DFT results

Within PBEsol+U, Ca6CoNiMn2O12 in R32 (remark: not the ground state; doubtful: the run may have ended in a false, metastable or unconverged electronic or spin state) is found to have a theoretical bandgap of 0.00 eV.
Within HSE06, the (110) surface of TaRh4Al5 in P4/mmm (4.2 Å film) is found to have a theoretical bandgap of 0.00 eV.